First-principles data

compound, system, theory, remark, result
amorphous InGaZnO_x (In/Ga/Zn molar ratio 1/4/1), "Ga atom (bonded to 5 O; 3.25 Å from the defect) at interstitial H (charge -1; as H on metal; nearest metals Ga at 1.6 Å, Ga at 1.8 Å, Zn at 2.8 Å, Ga at 3.1 Å and In at 3.2 Å)", HSE06 on r2SCAN geometries, such values missed their lab check; a learned potential made the glass; usually not the lowest form at this charge, quadrupole coupling C_Q of ⁷¹Ga 18.0 MHz
amorphous Ga2O3, "Ga atom (bonded to 4 O; 3.03 Å from the defect) at an O vacancy (charge +2; the missing O was bonded to 3 Ga; nearest metals Ga at 1.9 Å, Ga at 2.4 Å, Ga at 2.7 Å, Ga at 3.0 Å and Ga at 3.2 Å)", LAK on r2SCAN geometries, such values missed their lab check; a learned potential made the glass, quadrupole coupling C_Q of ⁷¹Ga -16.1 MHz
amorphous oxide of In and Ga in the atomic ratio 1:5, "Ga atom (bonded to 4 O; 3.41 Å from the defect) at an O vacancy holding one H (charge +1; as H on metal; the missing O was bonded to 3 Ga; nearest metals Ga at 1.7 Å, Ga at 2.1 Å, Ga at 2.2 Å, Ga at 3.4 Å and Ga at 3.6 Å)", HSE06 on r2SCAN geometries, such values missed their lab check; a learned potential made the glass; the structure isn't a minimum in HSE06, quadrupole coupling C_Q of ⁷¹Ga 21.8 MHz
amorphous Ga-Zn oxide (Ga:Zn = 2:1), "Ga atom (bonded to 4 O; 3.51 Å from the defect) at an O vacancy (charge 0; the missing O was bonded to 2 Ga and 1 Zn; nearest metals Ga at 1.4 Å, Ga at 1.7 Å, Zn at 2.3 Å, Ga at 3.1 Å and Ga at 3.1 Å)", LAK on r2SCAN geometries, such values missed their lab check; a learned potential made the glass, quadrupole coupling C_Q of ⁷¹Ga 16.2 MHz
amorphous oxide of Ga and Zn in the atomic ratio 1:1, "Ga atom (bonded to 4 O; 3.34 Å from the defect) at an O vacancy holding one H (charge -1; as H on metal; the missing O was bonded to 2 Ga and 1 Zn; nearest metals Zn at 1.7 Å, Ga at 1.7 Å, Ga at 2.1 Å, Zn at 3.4 Å and Ga at 3.5 Å)", LAK on r2SCAN geometries, such values missed their lab check; a learned potential made the glass; metals trap two of the electrons, quadrupole coupling C_Q of ⁷¹Ga 11.9 MHz
amorphous In-Ga-Zn oxide (In:Ga:Zn = 1:2:1), "Ga atom (bonded to 4 O at 1.83 to 1.90 Å), defect-free, quenched sample 8", HSE06 on r2SCAN geometries, "such values missed their lab check; a learned potential made the glass; the sign means little, as η is near 1", quadrupole coupling C_Q of ⁷¹Ga -19.2 MHz
amorphous oxide of Ga and Zn in the atomic ratio 5:1, "Ga atom (bonded to 4 O; 2.85 Å from the defect) at interstitial H (charge -1; as H on metal; nearest metals Zn at 1.6 Å, Ga at 1.8 Å, Ga at 2.7 Å, Ga at 2.8 Å and Ga at 2.8 Å)", r2SCAN meta-GGA, such values missed their lab check; a learned potential made the glass; usually not the lowest form at this charge, quadrupole coupling C_Q of ⁷¹Ga 24.7 MHz; field-gradient asymmetry η 0.35
amorphous oxide of In and Ga in the atomic ratio 1:2, "Ga atom (neighbours O at 1.85, 1.85, 1.85 and 1.87 Å; nearest metal Ga at 2.94 Å; 2.57 Å from the defect) at an O vacancy (charge +2; the missing O was bonded to 3 Ga; nearest metals Ga at 2.2 Å, Ga at 2.6 Å, Ga at 2.6 Å, Ga at 3.1 Å and Ga at 3.2 Å)", r2SCAN meta-GGA, such values missed their lab check; a learned potential made the glass; includes a lasting rearrangement of the glass, quadrupole coupling C_Q of ⁷¹Ga 22.3 MHz; field-gradient asymmetry η 0.39
amorphous InGaZnO_x (In/Ga/Zn molar ratio 2/1/2), "Ga atom (bonded to 4 O at 1.80 to 1.88 Å), quenched sample no. 6, free of defects", r2SCAN meta-GGA, such values missed their lab check; a learned potential made the glass, quadrupole coupling C_Q of ⁷¹Ga -15.9 MHz; field-gradient asymmetry η 0.50
amorphous oxide of In and Ga in the atomic ratio 1:1, "Ga atom (bonded to 4 O; 2.53 Å from the defect) at an O vacancy with one H 2.1 Å away (charge -1; as H on metal; the missing O was bonded to 1 In and 2 Ga; the metals nearest to the vacant site are Ga at 1.4 Å, In at 1.7 Å, Ga at 2.5 Å, Ga at 3.4 Å and Ga at 3.4 Å)", r2SCAN meta-GGA, "such values missed their lab check; a learned potential made the glass; the structure isn't a minimum in HSE06; metals trap two of the electrons, and in HSE06 such forms are almost never as stable as charge +1", quadrupole coupling C_Q of ⁷¹Ga -17.1 MHz; field-gradient asymmetry η 0.44